Calculated properties

With r2SCAN + Landauer transport, we obtain for fluorine interstitial at the Σ75 asymmetric grain boundary (3 -4 0)/(2 -11 10) in face-centered cubic copper, misorientation angle 52.2° (site at rank 57 of 62 in descending stability according to a machine-learned interatomic potential, solute atoms per area 1.04 nm⁻²) (remark: this method missed its lab check on pure metals' clean boundaries; it moved off that site as it relaxed) a solute-induced increase in specific grain boundary resistance of 0.059 fΩ m², a resistance–area product (RA) of 0.255 fΩ m², an average electron reflection coefficient of 22.9 % and a Landauer G/A of 0.9003 ×10¹⁵ S/m².

Calculations on the Cu-doped Σ19 (116)[1-10] symmetric tilt grain boundary of bcc Mo (solute in place of Mo, solute density per area 1.63 nm⁻²) with r2SCAN + Landauer transport (remark: this method missed its lab check on pure metals' clean boundaries; may not be converged) yield a solute-induced increase in specific grain boundary resistance of -0.049 fΩ m², a resistance–area product (RA) of 0.801 fΩ m², an average electron reflection coefficient of 49.7 % and a Landauer G/A of 0.6203 ×10¹⁵ S/m².

With LAK + Landauer transport, we obtain for S_i at the asymmetric 70° GB (10 -6 -4 1)/(8 -6 -2 -9), hcp Ru (site at rank 1 of 76 in descending stability according to a machine-learned interatomic potential, solute atoms per area 0.99 nm⁻²) (remark: the same calculation in r2SCAN missed its lab check on pure metals' clean boundaries) a solute-induced increase in specific grain boundary resistance of 0.034 fΩ m², a resistance–area product (RA) of 0.799 fΩ m², a mean probability of electron backscattering into the (10 -6 -4 1) grain for incidence from that grain of 53.0 %, a mean probability of electron backscattering into the (8 -6 -2 -9) grain for incidence from that grain of 58.6 % and a Landauer G/A of 0.6985 ×10¹⁵ S/m².